{"compound": "BBr3 + AlI3 → BBr2I + AlBrI2 (gas-phase ligand exchange)", "method": "r²SCAN-D4//ωB97X-D3(BJ)", "remark": "not checked against measurements", "relative enthalpy ΔH of the singlet TS in step 2 of 2 at 298 K (separated reactants as zero) [kJ/mol]": -12.0}
{"compound": "Re at an Ir site in a-Ir45Ta55", "system": "arithmetic mean over sites", "method": "RPBE on r²SCAN geometries", "remark": "not checked against measurements; a learned potential made the glass; only 2 sites gave a value; sites were chosen for an easy hop of the host's atom", "E_bind to an adjacent Ir vacancy (> 0 for attraction) [eV]": -0.06, "Em into a neighbouring V_Ir [eV]": 0.94}
{"compound": "single oxygen vacancy near the interface between (100)-oriented orthorhombic HfO2 and the amorphous Al2O3 beneath it", "system": "3-coordinated site (all Al) in amorphous Al2O3, 1.9 Å away from interface 2", "method": "HISS", "remark": "one site in one model; a metastable level in HSE06; not converged with the cell's size; the same calculation in HSE06 missed its lab check", "thermodynamic transition level (+1/0) with respect to the valence band maximum of orthorhombic HfO2 [eV]": 3.72}
{"compound": "gaseous GaH(OH)", "system": "name: hydrido(hydroxo)gallium", "method": "binary-encounter-Bethe (BEB) theory on G0W0 levels//ωB97X-D3(BJ)", "remark": "not checked against measurements", "total electron ionization cross section at 10 eV [Å²]": 0.190, "total electron ionization cross section at 12 eV [Å²]": 0.432, "total electron ionization cross section at 15 eV [Å²]": 1.14, "total electron ionization cross section at 20 eV [Å²]": 2.35, "total electron ionization cross section at 30 eV [Å²]": 3.95, "total electron ionization cross section at 50 eV [Å²]": 5.40}
{"compound": "amorphous gallium zinc oxide with an atomic Ga:Zn ratio of 1:2", "system": "Zn atom (bonded to 4 O; 3.63 Å from the defect) at an O vacancy (charge 0; the missing O was bonded to 2 Ga and 1 Zn; nearest metals Zn at 1.5 Å, Ga at 1.9 Å, Ga at 2.4 Å, Zn at 3.2 Å and Zn at 3.4 Å)", "method": "r2SCAN meta-GGA", "remark": "not checked against measurements; a learned potential made the glass; with the core hole its sign may differ", "ΔEB(Zn 1s, initial state) with respect to the pristine-film Zn average [eV]": 0.10, "change in the atom's initial-state Zn 1s binding energy on introducing the defect [eV]": 0.09}
{"compound": "the reactant complex of the gas-phase protolysis HfI4 + CH3SH → Hf(CH3S)I3 + HI", "system": "singlet", "method": "PW6B95-D3(BJ)//ωB97X-D3(BJ)", "remark": "not checked against measurements", "H_rel (298 K, separated reactants as zero) [kJ/mol]": -59.5}
{"compound": "GaN(0001) with 75% NH2 and 25% NH3 on the top-layer Ga sites", "system": "C atom (in C5HF6O2, which has no bond to the surface; bonded to 3 F and C; one of 2 alike) of reacted hexafluoroacetylacetone (enol) (split into C5HF6O2 (with no bond to the surface) and H (on N)), adsorption density 0.95 nm⁻²", "method": "r²SCAN ΔSCF on r²SCAN+rVV10 geometries", "remark": "not checked against measurements; the slab has an unscreened polarization field; other products may be lower", "C 1s binding energy shift referenced to gas-phase 1,1,1,5,5,5-hexafluoro-2,4-pentanedione (C bonded to 3 F and C), mean over 2 such atoms [eV]": -2.90, "initial-state part of the C 1s shift (relative to C bonded to 3 F and C in gaseous Hhfac, a mean over 2 such atoms) [eV]": -1.81, "final-state (screening) part of the C 1s shift (relative to C bonded to 3 F and C in gaseous Hhfac, a mean over 2 such atoms) [eV]": -1.09}
{"compound": "gaseous ZrH(vinyl)3", "system": "name: hydridotrivinylzirconium", "method": "binary-encounter-Bethe (BEB) theory on Hartree-Fock orbitals with an ωB97M-V threshold", "remark": "not checked against measurements", "peak electron-impact TICS [Å²]": 19.6, "electron energy at which the ionization cross section peaks [eV]": 70}
{"compound": "Cu", "space_group": "Fm-3m", "system": "ordered alloy with Ag on 1 of 16 Cu sites, neutral Cu15Ag cell of symmetry Im-3m, in tension along [110], other stresses relaxed", "method": "r2SCAN meta-GGA", "length of the most stretched Cu–Cu bond at 0% tensile strain [angstrom]": 2.508, "length of the most stretched Cu–Cu bond at 1% tensile strain [angstrom]": 2.537, "length of the most stretched Cu–Cu bond at 2.5% tensile strain [angstrom]": 2.582, "length of the most stretched Cu–Cu bond at 5% tensile strain [angstrom]": 2.659, "length of the most stretched Cu–Cu bond at 6.2% tensile strain [angstrom]": 2.702, "length of the most stretched Cu–Cu bond at 7.5% tensile strain [angstrom]": 2.743}
{"compound": "wurtzite ZnO", "space_group": "P63mc", "system": "As on Zn's site, net spin 1 μB at charge +2 and 0 μB at charge +1", "method": "HSE06 hybrid DFT", "remark": "one charge is never the lowest (negative U)", "(2+/1+) defect level above the top of the valence band [eV]": 1.24, "(2+/1+) defect level below the bottom of the conduction band [eV]": 1.31}
{"compound": "HfB2", "space_group": "P6/mmm", "system": "Bi migration by the vacancy mechanism, on Hf's site, paired with a vacancy of Hf", "method": "r2SCAN meta-GGA", "remark": "this method missed its lab check; may not be converged with the cell's size; an upper bound", "Q at fixed vacancy concentration [eV]": 5.32}
{"compound": "hydroxylated monoclinic HfO2(-111), with 2.3 terminal OH and 2.3 bridging OH per nm²", "system": "reaction O-SiH3* + H2O → O-SiH2(OH)* + H2 (co-reactant's ligand exchange; following O-H* + SiH3(NiPr2) → O-SiH3* + HNiPr2; the grafted Si is bonded to two O of the surface), in-plane supercell area of 1.31 nm²", "method": "RPBE//r²SCAN+rVV10", "remark": "not checked against measurements", "adsorption energy prior to reaction (negative values indicate binding) [eV]": -0.71, "ΔE from infinitely separated reactants to infinitely separated products [eV]": -1.32}
{"compound": "α-gallia", "system": "Mg_{Ga}, defect charge +1, conc. 1E20 cm-3, w/o free-carrier scattering, directional avg.", "method": "r²SCAN + T-matrix and Boltzmann transport", "remark": "this method missed its lab check on dopants that give free carriers; the defect's scattering is probably a little low", "lattice thermal conductivity (LTC) at T = 200 K [W/(m K)]": 22.0, "lattice thermal conductivity (LTC) at T = 400 K [W/(m K)]": 10.5, "lattice thermal conductivity (LTC) at T = 600 K [W/(m K)]": 7.06}
{"compound": "dissociation of adsorbed Al(CH3)2Cl into adsorbed Al(CH3)2 and Cl on the F-covered, Al-terminated Al3Ti(110) surface (15.0 F nm⁻²)", "system": "in-plane cell area 1.4 nm²", "method": "rev-vdW-DF2", "remark": "this method missed its lab check on clean surfaces' barriers; the layer has a lower arrangement that the search missed; the surface itself rearranges; the layer rearranges into a higher form than its reference, and a lower one may exist; may include a further rebuilding of the surface; any barrier to entering the layer is left out; only an estimate, as no saddle converged", "TS energy vs. gas-phase reactant [eV]": -1.04}
{"compound": "reaction Rh(acac)(cod)* + O* → Rh(cyclo[CH2CH2CHCHCH2CHCHCH])(acac)* + OH* on Rh(100)", "system": "acac: acetylacetonate, cod: 1,5-cyclooctadiene", "method": "harmonic transition-state theory on optB88-vdW//rev-vdW-DF2", "remark": "the same calculation in rev-vdW-DF2 missed its lab check on barriers", "base-10 logarithm of the per-site forward rate constant in s⁻¹ at 200 °C and unit coverages": 0.6, "base-10 logarithm of the per-site forward rate constant in s⁻¹ at 300 °C and unit coverages": 2.7, "base-10 logarithm of the per-site forward rate constant in s⁻¹ at 400 °C and unit coverages": 4.1, "lg(k_rev/s⁻¹) at 300 °C, site-normalised, unit coverages": 1.1}
{"compound": "rhombohedral perovskite lanthanum aluminum oxide", "system": "(Hf_{Al} + H_{i}) complex, ground-state structure at each charge state q", "method": "r2SCAN meta-GGA", "remark": "rough, as the host's stress is far from linear; the supercell may bias an open shell's anisotropy; not checked against measurements", "lowest diagonal component of the elastic dipole tensor in its principal axes, for charge state +1 and a Fermi level at the valence band edge (positive if it swells the crystal) [eV]": 18.6, "middle principal elastic dipole moment at charge +1, Fermi level at VBM (sign convention: positive expands the crystal) [eV]": 23.4, "highest principal component of the elastic dipole tensor, P_max (charge state +1, Fermi level at the valence band maximum, positive for expansion of the host) [eV]": 31.4}
{"compound": "Ni substituting for Si at the (114)[1-10] symmetric tilt grain boundary in C11b WSi2", "system": "one solute atom per 0.82 nm²", "method": "RPBE", "remark": "not checked against measurements; the fracture surfaces are metastable", "Rice-Wang embrittlement energy per solute atom, signed negative for embrittlers and positive for cohesion enhancers, solute not redistributed after cleavage [eV]": 1.47}
{"compound": "pristine GaAs(110)", "system": "N atom (bonded to 2 C, and to Ga of the surface) of intact adsorbed Sn(NMe2)4, adsorption density 0.74 nm⁻²", "method": "r²SCAN ΔSCF on r²SCAN+rVV10 geometries", "remark": "its lab check passed, but had no case like this; partly dissociated, with a bond stretched by over 18%", "N 1s core-level binding energy (CLBE, from the surface's pre-adsorption vacuum level, aligned to one measured peak) [eV]": 403.04}
{"compound": "reactant complex of the gas-phase abstraction Rh(acac)(cod) + CH3 → Rh(CH3C(O)CHC(CH2)O)(cod) + CH4", "system": "doublet; acac: acetylacetonate, cod: 1,5-cyclooctadiene", "method": "r²SCAN-D4//ωB97X-D3(BJ)", "remark": "not checked against measurements", "H_rel (298 K, separated reactants as zero) [kJ/mol]": -52.3}
{"compound": "oxygen vacancy close to the interface between amorphous SiO2 and (010) β-Ga2O3", "system": "β-Ga2O3 side of interface 1, 5.3 Å deep, site bound to 3 Ga atoms", "method": "HSE06 hybrid DFT", "remark": "one site in one model; this method missed its lab check", "effective electron correlation energy, U_eff, of the defect in charge state +1 [eV]": -0.68}
{"compound": "ZrSiO4", "space_group": "I41/amd", "system": "N on O's site next to a vacancy of O, charge +2, spin 1/2, about Cs symmetry, nucleus: Zr with 6 O at 2.05 to 2.33 Å and 1 N at 2.23 Å, 2.23 Å from the atom with the most spin", "method": "HSE06 hybrid DFT", "remark": "the isotropic part lacks core polarization", "axial hyperfine parameter b of ⁹¹Zr (defined by A∥ = a + 2b) [MHz]": 1.11}
{"compound": "gaseous BCl(PH3)", "system": "name: chloro(phosphine)boron", "method": "binary-encounter-Bethe (BEB) theory on G0W0 levels//ωB97X-D3(BJ)", "remark": "not checked against measurements; a ground state's spin is unsure", "electron energy at which the ionization cross section peaks [eV]": 62}
{"compound": "hexagonal lanthanum(III) oxide", "space_group": "P-3m1, No. 164", "system": "(N_{O} + Si_{La}) complex, charge -1, spin 1/2, on the O site with 4 La at a mean 2.39 Å, about C1 symmetry, nucleus: O with 4 La at 2.32 to 2.42 Å, 4.61 Å from the atom with the most spin", "method": "r²SCAN on HSE06 geometries", "remark": "this charge is never the stable one; the cell is far too small for this state", "oxygen-17 quadrupole coupling constant (QCC) [MHz]": 0.86, "Voronoi atomic spin population ρ [electrons]": 0.074}
{"compound": "the gas-phase abstraction Cu(Me-amd) + OH → Cu(CH3NC(CH2)NCH3) + H2O", "system": "Me-amd: N,N'-dimethylacetamidinate", "method": "transition-state theory with Eckart tunneling on PW6B95-D3(BJ)//ωB97X-D3(BJ)", "remark": "not checked against measurements; in ωB97M-V at 300 °C it's limited by collisions, so only an upper bound; overstated, as the saddle lies below the reactants; the pair may be trapped as a complex", "log₁₀ of the rate coefficient in cm³ molecule⁻¹ s⁻¹ at 100 °C in the high-pressure limit": -9.2, "log₁₀ of the rate coefficient in cm³ molecule⁻¹ s⁻¹ at 200 °C in the high-pressure limit": -9.2, "log₁₀ of the rate coefficient in cm³ molecule⁻¹ s⁻¹ at 300 °C in the high-pressure limit": -9.2, "log₁₀ of the rate coefficient in cm³ molecule⁻¹ s⁻¹ at 400 °C in the high-pressure limit": -9.4}